Simulation summary

Crystal & Space group & Case & Theory & Remark & Result \\
\hline
NaAlAsH & P6$_{3}$mc & - & HSE06 & - & wavenumber of the lowest-lying optical phonon at the Brillouin zone centre (negative if imaginary) 57.11 cm⁻¹ \\
CsAcO2 & P63/mmc & - & SevenNet-l3i5+D3(BJ) (machine-learned potential) & - & volume per atom 22.1 Å³/atom \\
In$_{2}$GaAs$_{3}$ & P3m1 & - & LDA & - & volume per atom 26.0 Å³/atom \\
Nb$_{3}$TiC$_{2}$Ge$_{2}$ & P3m1 & - & r²SCAN & - & basal-plane resistivity due to electron-phonon scattering at room temperature 31.79 μΩ·cm; phonon-limited resistivity along the c axis at room temperature 55.24 μΩ·cm; λ 0.800; electron mean free path at room temperature 4.117 nm \\
Si$_{2}$CGe & P$\bar{4}$m2 & -1% axial strain in the [100] direction & WC & - & D(E) averaged from about 0.2 eV below to about 0.2 eV above E$_{F}$ 0.107 states/eV per atom \\
In$_{3}$BAs$_{4}$ & Pmm2 & - & HSE06 & - & computed smallest valence-to-conduction band gap at the same k-point 0.438 eV \\
Sr$_{3}$Zn$_{3}$BiAs$_{2}$H$_{3}$ & R3 & - & r²SCAN & - & conduction-band effective mass 0.13 mₑ \\
La$_{4}$NiIn$_{3}$ & Pmm2 & - & LDA & - & D(E) averaged from about 0.2 eV below to about 0.2 eV above E$_{F}$ 1.052 states/eV per atom \\
Zr$_{5}$Ga & Cmmm & - & r²SCAN & without LO-TO splitting & highest phonon wavenumber at q = 0 (without LO–TO splitting) 189 cm⁻¹ \\
Be2SnGeP2As2 & C2 & - & HSE03 & - & hole effective mass m$_{h}$* harmonically averaged over directions 0.211 mₑ; shear modulus (VRH average) 56.65 GPa; VRH-averaged elastic modulus E 137.0 GPa; Γ-point frequency of the computational cell's topmost phonon branch 578.2 cm⁻¹; E$_{mix}$ (ref. BeSnPAs and BeGePAs, both I212121) 10.88 meV per atom; Poisson's ratio (Voigt–Reuss–Hill average) 0.209 \\
K2AuCuS2 & C2/m & on the lattice of K2AuCuSe2 & HSE06 & - & computed energy gap 2.36 eV \\
W$_{6}$RuCo & Pm$\bar{3}$ & - & optPBE-vdW & - & D(E) averaged from about 0.2 eV below to about 0.2 eV above E$_{F}$ 1.208 states/eV per atom \\
zinc-blende SiGe & F-43m & - & HSE06 & - & computed smallest valence-to-conduction band gap at the same k-point 2.658 eV \\
V$_{4}$WFe & Cmmm & - & PET-OMat-S (machine-learned potential) & - & wavenumber of the lowest-lying optical phonon at the Brillouin zone centre (negative if imaginary) 177.3 cm⁻¹ \\
Ca$_{3}$AlO$_{4}$F & I4/mcm & - & HSE06 & - & conduction-band effective mass 0.44 mₑ \\
Rb$_{3}$ClI$_{2}$ & P$\bar{3}$m1 & - & r2SCANh & - & computed smallest valence-to-conduction band gap at the same k-point 4.904 eV \\